Computed values

titanium aluminide (TiAl) (P4/mmm) by rev-vdW-DF2 => density of states within about 0.2 eV of the Fermi level 0.954 states/eV per atom
CuIr3 (Cmmm) by r²SCAN => density of states within about 0.2 eV of the Fermi level 1.496 states/eV per atom, mean Fermi velocity 3.252 10⁵ m/s, Drude plasma energy (mean over directions) 7.147 eV, resistivity times mean free path, ρλ (mean over directions) 4.949 10⁻¹⁶ Ω m²
HfNbSi$_2$C$_4$ (P3m1), ε$_{biax}$ = -2.25% in the (0001) plane by optB88-vdW => density of states within about 0.2 eV of the Fermi level 0.387 states/eV per atom, energy relative to the unstrained cell 14.36 meV/atom, mean in-plane stress, positive in tension -8.245 GPa
TiSi$_2$Se$_6$ (P$\bar{3}$1m) by DFT-LDA => density of states within about 0.2 eV of the Fermi level 0.281 states/eV per atom
Rb$_2$WOCl$_5$ (I4mm) by r2SCAN+D3(BJ) => density of states within about 0.2 eV of the Fermi level 0.425 states/eV per atom
ordered TaSi$_{0.5}$Ge$_{0.5}$ (Cmmm) by r2SCAN-L => density of states within about 0.2 eV of the Fermi level 0.422 states/eV per atom, mean Fermi velocity 7.374 10⁵ m/s
SrCu$_3$Si$_2$ (P6/mmm), fixed SrPt$_3$Si$_2$ cell by GGA-PBEsol => density of states within about 0.2 eV of the Fermi level 0.425 states/eV per atom, Drude plasma energy (mean over directions) 5.720 eV, Drude plasma energy (in the basal plane) 5.100 eV, Drude plasma energy (along c) 6.793 eV, resistivity times mean free path, ρλ (mean over directions) 11.00 10⁻¹⁶ Ω m², resistivity times mean free path, ρλ (in the basal plane) 12.82 10⁻¹⁶ Ω m²
LaAu$_2$Cd (Fm$\bar{3}$m) by HSE => density of states within about 0.2 eV of the Fermi level 0.689 states/eV per atom, mean Fermi velocity 6.555 10⁵ m/s
PtCuAl$_4$ (R$\bar{3}$m) by r²SCAN => density of states within about 0.2 eV of the Fermi level 0.331 states/eV per atom, Drude plasma energy (mean over directions) 7.477 eV, Drude plasma energy (in the basal plane) 7.672 eV, Drude plasma energy (along c) 7.070 eV, resistivity times mean free path, ρλ (mean over directions) 9.251 10⁻¹⁶ Ω m², resistivity times mean free path, ρλ (in the basal plane) 8.774 10⁻¹⁶ Ω m²
platinum manganese (MnPt) (Pmma) by PBEsol+SOC (remark: not the ground state) => density of states within about 0.2 eV of the Fermi level 0.570 states/eV per atom, largest spin moment on one atom 3.749 μB, largest orbital moment on one atom, in size 0.056 μB [expt.: MnPt (P4/mmm): ordered moment 4.3 μB (for Mn, atomically ordered)]
TiW2CN2 (Amm2) by GGA-PBEsol => density of states within about 0.2 eV of the Fermi level 0.073 states/eV per atom, shear modulus (Hill average) 252.4 GPa, Young's modulus (Hill average) 611.9 GPa, Poisson's ratio (Hill average) 0.212, longitudinal speed of sound in a polycrystal 7.400 km/s, transverse speed of sound in a polycrystal 4.472 km/s
ordered Mo$_{1.5}$W$_{1.5}$Pt (R32) by WC (remark: doubtful) => density of states within about 0.2 eV of the Fermi level 0.986 states/eV per atom
La3ZnN (P4/mmm) by GGA-PBEsol => density of states within about 0.2 eV of the Fermi level 0.867 states/eV per atom, shear modulus (Hill average) 32.34 GPa, Young's modulus (Hill average) 82.52 GPa, elastic constant C11 99.23 GPa, elastic constant C12 53.48 GPa, elastic constant C13 35.83 GPa
Ta$_3$W$_5$ (Cmmm) by AM05 => density of states within about 0.2 eV of the Fermi level 0.461 states/eV per atom
ordered Zr$_{0.5}$Ti$_{0.5}$V$_2$ (F$\bar{4}$3m) by mBEEF => density of states within about 0.2 eV of the Fermi level 2.025 states/eV per atom
LaCuP (I4$_1$md), fixed LaRhP cell by r2SCAN+SOC => density of states within about 0.2 eV of the Fermi level 0.627 states/eV per atom
NbFe$_4$Au (F$\bar{4}$3m) by HSE => density of states within about 0.2 eV of the Fermi level 0.279 states/eV per atom, spin polarisation near the Fermi level 2.94 %, largest spin moment on one atom 3.078 μB
TiPdPtGa (F$\bar{4}$3m) by r2SCAN+SOC => density of states within about 0.2 eV of the Fermi level 0.719 states/eV per atom
Sc$_2$ZrAlC (P4/mmm) by r²SCAN => density of states within about 0.2 eV of the Fermi level 0.379 states/eV per atom, Drude plasma energy (mean over directions) 3.215 eV, Drude plasma energy (in the basal plane) 2.988 eV, Drude plasma energy (along c) 3.627 eV, resistivity times mean free path, ρλ (mean over directions) 20.73 10⁻¹⁶ Ω m², resistivity times mean free path, ρλ (in the basal plane) 23.95 10⁻¹⁶ Ω m²
Ta$_2$Nb$_2$Pt (Cm), uniaxially strained by +3.6% along [010], zero transverse strain by GGA-PBEsol => density of states within about 0.2 eV of the Fermi level 0.818 states/eV per atom, energy relative to the unstrained cell 19.40 meV/atom, uniaxial stress, positive in tension 9.600 GPa
V$_8$Pd (I4/mmm) by MS-PBEl => density of states within about 0.2 eV of the Fermi level 1.034 states/eV per atom
HfRuTiSi$_2$ (I$\bar{4}$m2), fixed HfRuNiSi$_2$ cell by PBEsol+SOC => density of states within about 0.2 eV of the Fermi level 0.517 states/eV per atom
ordered Hf$_{0.5}$Ti$_{0.5}$Sn (P4/mmm), fixed HfTiAl$_2$ cell by optB88-vdW => density of states within about 0.2 eV of the Fermi level 0.478 states/eV per atom, mean Fermi velocity 5.222 10⁵ m/s
Nb$_2$PtAu (Cmmm) by HSE => density of states within about 0.2 eV of the Fermi level 0.460 states/eV per atom, mean Fermi velocity 6.082 10⁵ m/s